Computed values

GeO2 on Ge(001), Ge atom (bonded to 4 Ge at 2.45 to 2.78 Å; 4.4 Å from the defect's centre; 5.2 Å into the Ge from the interface) at interstitial H (charge -1; 7.8 Å into the Ge from the interface) in a stack
functional: HSE06 ΔSCF
remark: atoms' shifts narrowly missed their lab check; one small model of the interface
Ge 2p core-level shift relative to the mean binding energy inside defect-free Ge: -0.80 eV

coherently strained Si0.5Ge0.5 on (001) silicon, Ge atom (bonded to 2 Ge at 2.46 Å and 1 Si at 2.46 Å; 2.1 Å from the defect's centre; 4.7 Å into the Si0.5Ge0.5 from the interface) at a Si vacancy (charge -2; 3.5 Å into the Si0.5Ge0.5 from the interface) in a stack
functional: r2SCAN ΔSCF on HSE06 geometries
remark: atoms' shifts narrowly missed their lab check; one small model of the interface
Ge 2p CLS vs. the same atom with the defect absent: -0.96 eV

Al2O3/Ge(001), Ge atom (bonded to 1 N at 1.92 Å and 3 Ge at 2.43 to 2.54 Å; bonded to the added N; 1.9 Å into the Ge from the interface) at a Ge dangling bond (backed by three Ge) with N in place of the Ge (charge 0; 1.1 Å into the Ge from the interface) in a stack
functional: PBEsol ΔSCF on HSE06 geometries
remark: atoms' shifts narrowly missed their lab check; one small model of the interface
Ge 2p core-level shift relative to the mean binding energy inside defect-free Ge: 0.08 eV
Ge 2p initial-state shift with respect to the average binding energy in the interior of the germanium without the defect: 0.04 eV
core-hole relaxation contribution to the Ge 2p photoelectron binding-energy shift, with zero at the mean line inside the defect-free germanium: 0.04 eV

α-germanium, substitutional P next to substitutional Sb (PGe–SbGe), at the measured lattice, charge 0, atom: Ge with 1 P at 2.34 Å and 3 Ge at 2.45 to 2.46 Å, 2.3 Å from the defect
functional: PBEsol ΔSCF on r2SCAN geometries
remark: such values missed their lab check; one k-point can split like atoms by about 0.3 eV
Ge 2p core-level shift relative to the perfect crystal: 0.10 eV